Calculated properties

Ta substituting for Rh in NbRh in P4/mmm (1 in 16) was studied in DFT-HSE06 (remark: doubtful), where its substitution energy equals 1.26 eV.